DFT results

## amorphous InGaZnO4, O atom (neighbours Ga at 1.83 Å (which has 4 O), Ga at 1.92 Å (4 O), In at 2.28 Å (4 O); 2.8 Å from the defect) at an O vacancy (charge 0; the missing O was bonded to 2 In and 2 Ga; nearest metals In at 1.6 Å, Ga at 2.0 Å, Ga at 2.4 Å, In at 2.6 Å and Zn at 2.9 Å)
HSE06 ΔSCF on r2SCAN geometries results
remark: not checked against measurements; a learned potential made the glass
core-level O 1s binding-energy shift (relative to its element's mean in the defect-free film): -0.77 eV

## amorphous gallium zinc oxide with an atomic Ga:Zn ratio of 5:1, O atom (of a hydroxyl; neighbours Ga at 1.89 Å (which has 5 O), Ga at 1.90 Å (5 O); H at 1.004 Å; 1.0 Å from the defect) at interstitial H (charge +1; as a hydroxyl; nearest metals Zn at 2.4 Å, Ga at 2.6 Å, Ga at 2.6 Å, Zn at 2.8 Å and Zn at 2.8 Å)
r2SCAN ΔSCF results
remark: a learned potential made the glass; without the cell's charged background, about 0.2 eV higher per unit of positive charge
core-level O 1s binding-energy shift (relative to its element's mean in the defect-free film): 0.77 eV

## GaN(0001)–Al2O3 interface structure, O atom (bonded to 3 Al at 1.77 to 1.84 Å; 1.1 Å into the amorphous Al2O3 from the interface at the N face (000-1) of GaN) in a stack
r2SCAN ΔSCF on HSE06 geometries results
remark: atoms' shifts narrowly missed their lab check; one small model of the interface; the glass has partly ordered
core-level O 1s binding-energy shift (relative to the mean line inside the amorphous Al2O3): 0.21 eV

## α-cristobalite SiO2 (101) with silanol number αOH = 4.9 nm⁻² (single silanols), O atom (in C6H20HfN3O3Sn; bonded to Hf and Sn; accepting an H bond from O) of the adsorbed product of the step Sn-O-H* + Hf(NMe2)4 → Sn-O-Hf(NMe2)3* + HNMe2 (earlier: SnCl4 binds at O-H and loses Cl as HCl, then H2O replaces the grafted group's Cl with OH, releasing HCl (three times)), coverage = 0.61/nm2
PBEsol ΔSCF on r2SCAN+rVV10 geometries results
remark: not checked against measurements; the product may have lower forms
core-level O 1s binding-energy shift (relative to O bonded to 2 H in gaseous H2O): -3.91 eV